## YCu4Ga6 (P-6m2), Al(Ga) center (12-fold site), 1 of 18 replaced
MS0 results
mean density of states in a window of roughly ±0.4 eV centred on EF: 0.306 states/eV per atom

## AuGa2 (Fm-3m), (111) face, film thickness 7.0 Å
DFT (PBEsol) results
E_vac − EF: 4.2 eV

## MgGa2Te4 (I-42m)
optB86b-vdW results
calculated minimum direct band gap: 0.560 eV

## FeCoTe4 (P2/m), sheet, number of layers: 1
rVV10 results
E_vac − EF: 5.0 eV